First-principles data

Formula & Symmetry & System & Functional & Remark & Result \\
\hline
gallium(II) sulfide & Cmcm, no. 63 & - & rev-vdW-DF2 & - & directional harmonic mean hole mass ⟨1/mh*⟩⁻¹ 0.392 m_e \\
BaInAlF6 & P312, no. 149 & - & rMS-RPBEl & doubtful: it relaxed to a cell whose proportions differ from the given one's by over 8% & directional harmonic mean hole mass ⟨1/mh*⟩⁻¹ 1.593 m_e \\
Ba4PbO5 & I4 & - & PBEsol & doubtful & directional harmonic mean hole mass ⟨1/mh*⟩⁻¹ 1.524 m_e \\
CdBiAsO5 & P-1, no. 2 & +3% equibiaxial strain in (001), other strain components zero & r2SCAN & doubtful & directional harmonic mean hole mass ⟨1/mh*⟩⁻¹ 2.777 m_e \\
ZnSc2GeN4 & I-42m & - & PBEsol & - & directional harmonic mean hole mass ⟨1/mh*⟩⁻¹ 2.847 m_e; G_VRH 48.45 GPa; E_VRH 131.6 GPa; elastic modulus C11 189.5 GPa; elastic modulus C12 141.0 GPa \\
C3H5NTe2 & P-1, no. 2 & - & rVV10 & doubtful & directional harmonic mean hole mass ⟨1/mh*⟩⁻¹ 2.167 m_e \\
C5FeO5 & C2/c, no. 15 & under 0.5 GPa pressure & r²SCAN+rVV10 & doubtful & directional harmonic mean hole mass ⟨1/mh*⟩⁻¹ 5.643 m_e \\
BaGe3Te4 & Pm, no. 6 & biaxially strained by +0.75% in the (100) plane & PBEsol & doubtful & directional harmonic mean hole mass ⟨1/mh*⟩⁻¹ 0.201 m_e \\
Ba2SrTi3O9 & Cm, no. 8 & - & TPSS & doubtful & directional harmonic mean hole mass ⟨1/mh*⟩⁻¹ 1.189 m_e \\
AlB2N2P & P3m1, no. 156 & - & BLYP & - & directional harmonic mean hole mass ⟨1/mh*⟩⁻¹ 0.401 m_e \\
PbGe2Cl6 & C2/m, no. 12 & - & LMBJ & - & directional harmonic mean hole mass ⟨1/mh*⟩⁻¹ 3.528 m_e \\
SrHfGe2O6 & F-43m, no. 216 & - & r²SCAN+rVV10 & doubtful & directional harmonic mean hole mass ⟨1/mh*⟩⁻¹ 1.329 m_e \\
C18H10Cl2O2Se2 & P-1, no. 2 & - & rVV10 & doubtful & directional harmonic mean hole mass ⟨1/mh*⟩⁻¹ 4.809 m_e \\
Sr2UP2O10 & C2/m, no. 12 & - & LDA+U & - & directional harmonic mean hole mass ⟨1/mh*⟩⁻¹ 2.789 m_e \\
C2N2S & Cmce, no. 64 & - & PBEsol & - & directional harmonic mean hole mass ⟨1/mh*⟩⁻¹ 2.150 m_e \\
C9H6FNO3Se & P-1, no. 2 & fixed C9H6FNO3S cell & rVV10 & doubtful: two programs disagree under rVV10 & directional harmonic mean hole mass ⟨1/mh*⟩⁻¹ 3.131 m_e \\